Simulation summary

According to PBEsol on HSE06 geometries, B on Si's site next to Zr on Si's site in α-quartz SiO2 in P3221 (charge 0, spin 1/2, about C1 symmetry, nucleus: Zr with 5 O at 1.91 to 2.84 Å, part of the defect, 2.06 Å from the atom with the most spin) (remark: the isotropic part is numerically unsure by about 3 MHz; the isotropic part lacks core polarization) has a ⁹¹Zr isotropic hyperfine coupling constant of 2.48 MHz.

According to HSE06, N on O's site next to a vacancy of O in ZrSiO4 in I41/amd (charge 0, spin 1/2, about Cs symmetry, nucleus: Zr with 1 N at 2.11 Å and 7 O at 2.14 to 2.34 Å, 3.55 Å from the atom with the most spin) (remark: this charge is never the stable one; the isotropic part is numerically unsure by about 3 MHz; the isotropic part lacks core polarization) has a ⁹¹Zr isotropic hyperfine coupling constant of -39.7 MHz.

According to HSE06, Zr substituting for Hf adjacent to Ta substituting for Hf (Zr(Hf)–Ta(Hf)) in monoclinic hafnia in P21/c, #14 (charge -1, spin 1, about C1 symmetry, nucleus: Zr with 7 O at 2.06 to 2.29 Å, part of the defect, 3.33 Å from the atom with the most spin) (remark: hardly checked against measurements for such a metal; the isotropic part is numerically unsure by about 3 MHz; the isotropic part lacks core polarization) has a ⁹¹Zr isotropic hyperfine coupling constant of 3.61 MHz.

At the PBEsol on HSE06 geometries level, Al on Hf's site next to Ti on Hf's site in HfZrO4 in Pc (polar orthorhombic phase, Hf and Zr in alternate (001) planes, charge 0, spin 1/2, about C1 symmetry, nucleus: Zr with 7 O at 2.01 to 2.28 Å, 2.25 Å from the atom with the most spin) (remark: a lower, rearranged state exists; the isotropic part is numerically unsure by about 3 MHz; the isotropic part lacks core polarization) shows a ⁹¹Zr isotropic hyperfine coupling constant of 3.93 MHz.

At the PBEsol on HSE06 geometries level, an O vacancy adjacent to Ta substituting for Zr (V(O)–Ta(Zr)) in monoclinic zirconium dioxide (charge 0, spin 1/2, on the O site with 4 Zr at a mean 2.21 Å, about C1 symmetry, nucleus: Zr with 6 O at 2.08 to 2.22 Å, 3.34 Å from the atom with the most spin) (remark: hardly checked against measurements for such a metal; the isotropic part is numerically unsure by about 3 MHz; the isotropic part lacks core polarization) shows a ⁹¹Zr isotropic hyperfine coupling constant of 11.7 MHz.

According to DD-PBE0 on HSE06 geometries, H at an interstitial site adjacent to Zr substituting for Al (H(i)–Zr(Al)) in α-aluminum oxide in R-3c, #167 (charge +1, spin 1/2, about C1 symmetry, nucleus: Zr with 1 H at 1.93 Å and 6 O at 1.99 to 2.14 Å, part of the defect, 1.93 Å from the atom with the most spin) (remark: this charge is never the stable one; the isotropic part is numerically unsure by about 3 MHz; the isotropic part lacks core polarization) has a ⁹¹Zr isotropic hyperfine coupling constant of -59.7 MHz.